Simulation summary

- ordered Ca3As1.5P0.5 (space group #8), on the lattice of Sr6As3P: DFT-r2SCAN mh* (harmonic average over directions) 0.415 m₀
- Bi2Si3S9 (space group #176): HSE06+D3 V/N 26.1 Å3/atom
- α-CO (space group P213), at 1.5 GPa: vdW-DF2 calculated energy gap 5.55 eV
- CuHg2AlTe4 (space group #31), -3% uniaxial strain along [100]: DFT-r2SCAN median of the energy distribution of optical transitions 3.549 eV, elastic strain energy 4.801 meV atom⁻¹, tension-positive uniaxial stress -1.649 GPa
- Cu2InGaTe4 (space group #38): PBEsol+D3(BJ) (remark: doubtful: it includes the strain energy of another functional's geometry) relative energy vs. I-42m ordering 8.416 meV atom⁻¹
- InGa3Al4N2P6 (space group #8), +3.6% shear strain between [100] and [010]: MACE-MPA-0+D3(BJ) (machine-learned potential) elastic strain energy 2.281 meV atom⁻¹, shear stress τ 1.095 GPa
- RhNi2Cu2Al5 (space group P4mm), -0.5% biaxial strain in the (001) plane: DFT-r2SCAN perpendicular strain ε⊥ along the (001) normal 0.644 %
- Na3MnO4 (space group #121): PBEsol+SOC largest local magnetic moment (spin contribution) 1.597 μ_B, maximum absolute m_orb over all atomic sites 0.030 μ_B
- Zr2FeIn (space group #123): DFT-PBEsol V/N 18.6 Å3/atom
- Rb2BaCd2Se4 (space group C2/m): DFT-PBEsol V/N 32.7 Å3/atom
- Pt3AgZn2 (space group P4/mmm): PET-OMAD-S (machine-learned potential) arithmetic mean of the Voigt and Reuss shear moduli 57.12 GPa, Young's modulus (Voigt–Reuss–Hill average) 155.0 GPa, elastic tensor component C11 275.5 GPa, elastic tensor component C12 113.5 GPa, elastic tensor component C13 160.2 GPa, elastic tensor component C33 210.8 GPa
- PtAg5 (space group #189): DFT-HSE06 electronic density of states near the Fermi level (within about 0.2 eV) 0.224 states/eV per atom
- Rb2SrF2I2 (space group #139): DFT-r2SCAN enthalpy of formation -2.73 eV atom⁻¹
- YAgO2 (space group P63/mmc): DFT-r2SCAN calculated energy gap 2.89 eV
- Pt3Ni4Cu (space group #139): rVV10 elastic tensor component C13 162.9 GPa, elastic tensor component C33 239.4 GPa, elastic tensor component C44 105.2 GPa, largest local magnetic moment (spin contribution) 0.685 μ_B, MAE per atom (> 0 for easy axis) 0.280 meV atom⁻¹, magnetocrystalline anisotropy energy per unit volume (positive values favor an easy axis) 3.384 MJ/m³
- wurtzite BP, +2.25% shear strain between [1-100] and [11-20]: mBEEF me* 0.32 m₀ [experiment: unstrained BP (zincblende, F-43m): electron mass = 0.67 m_e (300 K)]